Calculated properties

| Formula | System | Theory | Remark | Result |
|---|---|---|---|---|
| polar orthorhombic (space group No. 29) Hf₀.₅Zr₀.₅O₂ co-substituted with La (6.25% of cation sites) and Ge (3.12% of cation sites) plus compensating O-site vacancies (1.56% of O sites) | unstressed, disorder represented by a single Zr₁₅Hf₁₄La₂GeO₆₃ quasirandom cell | DFT (PBEsol) | - | mean static dielectric constant at fixed strain 25.5; low-frequency dielectric constant along [100], the long axis, at constant strain 21.5; strain-clamped static dielectric constant ε_bb 27.8; clamped static relative permittivity along the polar axis c 27.1 |
| polar orthorhombic ZrO₂ (space group 29) with a cation-site Ge fraction of 6.25% | (001) film, biaxial strain ε = 0%, one quasi-random cation arrangement in a Zr₃₀Ge₂O₆₄ cell | r²SCAN+rVV10 | not checked against measurements | mean static dielectric constant at fixed strain 26.9; κ along the surface normal of the film (static, fixed strain) 31.1; one third of the trace of the optical dielectric tensor 4.99; low-frequency dielectric constant along [100], the long axis, at constant strain 20.3; strain-clamped static dielectric constant ε_bb 29.1; clamped static relative permittivity along the polar axis c 31.1 |
| monoclinic (P21/c) ZrO2 with Y on 12.5% of the cation sites and compensating vacancies on 3.12% of the O sites, with the dopants clustered on neighbouring sites | σ = 0, Zr₂₈Y₄O₆₂ supercell | DFT-LDA | - | mean static dielectric constant at fixed strain 18.6; one third of the trace of the optical dielectric tensor 5.08; minimum principal static dielectric constant (clamped, constant strain) 16.0; middle principal static relative permittivity at fixed strain 18.9; largest eigenvalue of the static dielectric tensor at fixed strain 20.7 |
| rutile-type TiO₂ with 1 Al and 1 Ta substituted on the Ti sublattice per 8-formula-unit cell | lowest-energy config. found, film: (110), biaxial strain: +2%, SG P1, axes: ideal rutile with a ≤ b, single domain, const. strain, T = 0 K | DFT-LDA | the same calculation in r2SCAN+rVV10 missed its lab check; for one orientation of the dopants; the cell is polar, so this may be a frozen ferroelectric's response; undoped rutile TiO2 comes out much too soft | isotropic average of the static dielectric tensor 220; out-of-plane ε(0) 206; zero-frequency relative permittivity along a 184; static relative permittivity along the b axis 255; static dielectric constant along c 220 |
| (Y, Nb) co-doped monoclinic HfO₂ (P21/c) with 6.25% Y and 6.25% Nb on the cation sites | epitaxial constraint: polar phase (001), biaxial strain -2%, orientation of lowest energy for this phase, 1 SQS, Hf₂₈Y₂Nb₂O₆₄ | DFT-LDA | not checked against measurements | mean static dielectric constant at fixed strain 17.4; ε_⊥ at constant strain (long axis ∥ film normal, twofold axis in the film plane) 14.7; one third of the trace of the optical dielectric tensor 5.12; minimum principal static dielectric constant (clamped, constant strain) 14.4; middle principal static relative permittivity at fixed strain 18.3; largest eigenvalue of the static dielectric tensor at fixed strain 19.4 |
| Zr-doped anatase TiO₂ (6 Zr replacing Ti per 8 f.u.) | one quasi-random supercell, fully relaxed lattice, P1̄ symmetry, parent anatase axes a ≤ b, monodomain response at 0 K and fixed strain | DFT-LDA | the same calculation in r2SCAN+rVV10 missed its lab check | isotropic average of the static dielectric tensor 20.5; zero-frequency relative permittivity along a 22.0; static relative permittivity along the b axis 23.9; static dielectric constant along c 15.7 |
| polar orthorhombic Hf₀.₅Zr₀.₅O₂ (space group Pca2₁) | (011) film, biaxial strain ε = +3%, one quasi-random cation arrangement in a Hf₁₆Zr₁₆O₆₄ cell | r²SCAN+rVV10 | not checked against measurements | mean static dielectric constant at fixed strain 27.0; κ along the surface normal of the film (static, fixed strain) 27.1; one third of the trace of the optical dielectric tensor 4.87; low-frequency dielectric constant along [100], the long axis, at constant strain 21.9; strain-clamped static dielectric constant ε_bb 28.8; clamped static relative permittivity along the polar axis c 30.2 |
| tetragonal P42/nmc Hf₀.₅Zr₀.₅O₂ with Al and W substituting 12.5% and 6.25% of the cations, respectively | unstressed, disorder represented by a single Hf₁₃Zr₁₃Al₄W₂O₆₄ quasirandom cell | DFT (PBEsol) | the same calculation in r2SCAN+rVV10 missed its lab check; the tetragonal cell is distorted, and is tetragonal only on average | mean static dielectric constant at fixed strain 31.9; minimum principal static dielectric constant (clamped, constant strain) 19.6; middle principal static relative permittivity at fixed strain 31.4; largest eigenvalue of the static dielectric tensor at fixed strain 44.7 |
| vacancy-compensated Gd-doped Pca2₁ ZrO₂, Gd on 6.25% of cation sites and vacancies on 1.56% of O sites | (111) film, biaxial strain ε = -2%, one quasi-random cation arrangement in a Zr₃₀Gd₂O₆₃ cell | DFT (PBEsol) | not checked against measurements; the polar phase is strongly distorted | mean static dielectric constant at fixed strain 31.9; κ along the surface normal of the film (static, fixed strain) 31.9; one third of the trace of the optical dielectric tensor 5.44; low-frequency dielectric constant along [100], the long axis, at constant strain 23.1; strain-clamped static dielectric constant ε_bb 31.6; clamped static relative permittivity along the polar axis c 40.9 |
| rutile-type TiO₂ with 1 In and 1 P substituted on the Ti sublattice per 8-formula-unit cell | Cm symmetry, lowest in energy of the configurations tested, zero-stress cell, axes as in ideal rutile (a ≤ b), single domain at constant strain and 0 K | DFT (PBEsol) | the same calculation in r2SCAN+rVV10 missed its lab check; the cell is polar, so this may be a frozen ferroelectric's response; undoped rutile TiO2 comes out much too soft | isotropic average of the static dielectric tensor 106; zero-frequency relative permittivity along a 122; static relative permittivity along the b axis 122; static dielectric constant along c 74.7 |
| P21/c Hf₀.₅Zr₀.₅O₂ co-doped with 12.5% V on the cation sublattice and 6.25% N on the anion sublattice | unstressed, disorder represented by a single Hf₁₄Zr₁₄V₄O₆₀N₄ quasirandom cell | DFT-LDA | - | mean static dielectric constant at fixed strain 20.1; minimum principal static dielectric constant (clamped, constant strain) 16.2; middle principal static relative permittivity at fixed strain 21.6; largest eigenvalue of the static dielectric tensor at fixed strain 22.6 |
| Mg,W-codoped polar orthorhombic Hf₀.₅Zr₀.₅O₂ (Pca2₁) with 3.12% Mg and 3.12% W on the cation sites | unstressed, disorder represented by a single Hf₁₅Zr₁₅MgWO₆₄ quasirandom cell | DFT-LDA | - | mean static dielectric constant at fixed strain 23.3; low-frequency dielectric constant along [100], the long axis, at constant strain 20.7; strain-clamped static dielectric constant ε_bb 25.4; clamped static relative permittivity along the polar axis c 23.9 |